Within r2SCAN on HSE06 geometries, Al on Hf's site next to Si on Hf's site in HfZrO4 [Pc] (polar orthorhombic phase, Hf and Zr in alternate (001) planes, charge 0, spin 1/2, about C1 symmetry, nucleus: Zr with 7 O at 2.05 to 2.32 Å, 3.44 Å from the atom with the most spin) (remark: a lower, rearranged state exists; the isotropic part is numerically unsure by about 3 MHz; the isotropic part lacks core polarization; in a test radical the isotropic part was over 25% off the all-electron value) is found to have an isotropic ⁹¹Zr HFCC of 3.78 MHz.

A C<sub>O</sub>-Si<sub>Zr</sub> pair in monoclinic zirconium dioxide (charge +3, spin 1/2, on the O site with 3 Zr at a mean 2.09 Å, about C1 symmetry, nucleus: Zr with 7 O at 2.05 to 2.46 Å, 3.21 Å from the atom with the most spin) was studied in PBEsol on HSE06 geometries (remark: the isotropic part is numerically unsure by about 3 MHz; the isotropic part lacks core polarization), where its isotropic ⁹¹Zr HFCC equals -28.5 MHz.